Computed values

* free-standing (101) slab of polar orthorhombic (Pca21) Hf<sub>0.5</sub>Zr<sub>0.5</sub>O<sub>2</sub> with 8 cation layers, polarization along c, alternating Hf and Zr planes, biaxially strained by +3%, passivated with 1 OH⁻ (positive face) and 1 H⁺ (negative face) per 39 Å² cell: one-shot HSE06 on r2SCAN+rVV10 orbitals and geometries (remark: not checked against measurements; includes the effect of the field from its faces' net charge; the bare film is only metastable) energy change from the bare film (per pair of charges put on the faces, taking up H2O, negative if favorable) -2.188 eV
* trigonal W<sub>2</sub>C (P-31m), fluorine at an interstitial site, HF/H<sub>2</sub> atmosphere at 1 bar per gas, in the absence of compound formation: r2SCAN+rVV10 on rescaled r2SCAN geometries (remark: not checked against measurements) log10 of the solubility in F atoms per host atom (100 °C) -39.7, log10 of the solubility in F atoms per host atom (400 °C) -24.1, log10 of the solubility in F atoms per host atom (800 °C) -16.7
* single Sb adatom at a densely packed step edge of Al(100): transition-state theory on RPBE with r2SCAN+rVV10's prefactor (remark: the same calculation in r2SCAN+rVV10 missed its lab check on barriers) rate per path of hopping on the terrace (25 °C) 88 s⁻¹, rate per path of hopping on the terrace (100 °C) 10000 s⁻¹, rate per path of hopping on the terrace (250 °C) 2.4e+06 s⁻¹, rate per path of hopping on the terrace (400 °C) 5e+07 s⁻¹
* tetragonal SrTiO3 (I4/mcm), F on O's site next to Mg on Ti's site, charge 0, spin 1/2, on the O site with 4 Sr and 2 Ti at a mean 2.49 Å, about C1 symmetry, nucleus: O with 1 Ti at 1.84 Å, 1 Mg at 2.01 Å and 4 Sr at 2.72 to 2.85 Å, 2.78 Å from the atom with the most spin: DFT-HSE06 (remark: this charge is never the stable one; some of the distortion may be the host's own) principal ¹⁷O hyperfine value (smallest in size) -0.91 MHz, principal ¹⁷O hyperfine value (middle in size) -1.10 MHz, principal ¹⁷O hyperfine value (largest in size) -26.3 MHz, core-polarization part of the isotropic ¹⁷O hyperfine coupling 7.15 MHz
* isolated Nb atom on defective free-standing ML 1T-TiS<sub>2</sub> (one V_S, upper S sublayer): rev-vdW-DF2 on r2SCAN+rVV10 geometries (remark: the same calculation in r2SCAN+rVV10 missed its lab check) energy relative to the free atom (at the transition state for passing through) -4.69 eV, energy relative to an adatom on the pristine sheet (at the transition state for passing through) 1.65 eV
* amorphous-phase Y<sub>2</sub>O<sub>3</sub>, one Ar atom, in the limiting constriction of one cell, whose centre lies 1.69 Å from the nearest atom of the undistorted network, shortest contact 2.68 Å for Ar···O: r2SCAN+rVV10 (remark: not checked against measurements; a learned potential made the glass; bonds of the glass change; what the saddle joins is unconfirmed; a lower path may be missing; the top is approximate, as no saddle converged) barrier to permeation (highest point of the easiest path through the glass, relative to the free gas) 3.88 eV, barrier to diffusion (highest point of the easiest path through the glass, relative to the lowest site) 3.35 eV, zero-point correction to the barrier to permeation 0.03 eV
* MoSi<sub>2</sub>(110) surface step SiBr<sub>2</sub>I(a) → SiBr<sub>2</sub>(a) + I(a) (tetragonal phase, Mo/Si-terminated): optB88-vdW//rev-vdW-DF2 (remark: not checked against measurements) reaction energy (each species adsorbed separately) -0.35 eV
* reaction Mo(PhEt)2* → Mo(cyclo[C(CHCH3)CHCHCHCHCH])(PhEt)* + H* on Mo(321) precovered with 7.8 O per nm², 1.67 nm² cell, PhEt: ethylbenzene: r2SCAN+rVV10//rev-vdW-DF2 (remark: the same calculation in rev-vdW-DF2 missed its lab check on clean surfaces' barriers; it binds differently on the clean surface) energy of the transition state less that on the clean surface, both relative to the gas 3.43 eV
* a free-standing (110) film of 6 cation layers cut from rutile (P42/mnm) TiO2, 2×1 cell, bare, doped with 2 N for O and 1 O vacancy per 38 Å² cell, dopants in the middle layers: r2SCAN+rVV10 (remark: not checked against measurements) solution energy (taking up NH3 and giving off H2O) 2.984 eV per N, magnitude of the change on doping in the vacuum-level step 0.20 eV
* initially bare Nb(110), after adsorbing 9.8 H per nm², removal of one surface atom as Nb(g), 0.92 nm² cell: r2SCAN+rVV10 (remark: not checked against measurements; an upper bound) removal energy (at the easiest site found, with any ligands taken from the surface) 8.38 eV
* alpha-Al2O3 (R-3c), Ca on Al's site next to Y on Al's site, charge 0, spin 1/2, about C1 symmetry, nucleus: Al with 6 O at 1.81 to 1.98 Å, 1.96 Å from the atom with the most spin: r2SCAN on HSE06 geometries (remark: the sign means little, as η is near 1) quadrupole coupling eQVzz/h of ²⁷Al 3.52 MHz
* initially unpassivated 4H-SiC(11-20) with 7.5 nm⁻² adsorbed S, 1.07 nm² supercell: HSE06//r2SCAN+rVV10 (remark: r2SCAN+rVV10 missed its lab check on level shifts) highest occupied level of the slab's upper half (relative to vacuum) -6.12 eV, lowest unoccupied level of the slab's upper half (relative to vacuum) -3.59 eV
* Si-doped Zn<sub>2</sub>SnO<sub>4</sub> (P<sub>4122</sub>), 12.5% Si_Sn, 1.5×10²¹ cm⁻³, periodic dopants in the neutral charge state, lattice vectors of the r2SCAN-relaxed undoped host, spin-orbit effects omitted: HSE06 on r2SCAN geometries (remark: not checked against measurements; other states lie between the host-like edges) computed gap between the doped cell's filled and empty bands (at the sampled k-points) 3.085 eV
* clean Pt(111), surface Pt atom (bonded to 9 Pt, and to C of the adsorbate; 0.2 Å above the adsorbate-free surface's top heavy atom; Pt-Pt 2.77 to 2.91 Å, Pt-adsorbate C 1.84 Å) beside reacted Mo(CO)6 (split into C5MoO5 (on Pt) and CO (on Pt)), adsorbed at an areal density of 0.94/nm²: RPBE ΔSCF on r2SCAN+rVV10 geometries (remark: its lab check passed, but had no case like this; other products may be lower) core-level Pt 4f7/2 binding energy (from the Fermi level, calibrated to one measured line) 72.22 eV, core-level Pt 4f7/2 binding-energy shift (relative to the substrate's own line) 1.16 eV
* excess Pd atom in non-crystalline Ni<sub>55</sub>W<sub>45</sub>, initially placed in the largest voids and relaxed, averaged over sites: DFT-r2SCAN (remark: not checked against measurements; a learned potential made the glass; other atoms move most in some hops) solution energy at the easiest hop's saddle (against bulk Pd) 2.37 eV
* MoCl<sub>5</sub> + PH<sub>3</sub> → Mo(PH<sub>2</sub>)Cl<sub>4</sub> + HCl protolysis transition state in the gas phase, on the S = 1/2 spin surface: ωB97X-D3(BJ) Mo-Cl distance (breaking bond) 2.63 Å, Mo-Cl Mayer bond order (breaking bond) 0.55, H-P distance (breaking bond) 1.72 Å, H-P Mayer bond order (breaking bond) 0.41, Mo-P distance (forming bond) 2.51 Å, Mo-P Mayer bond order (forming bond) 0.91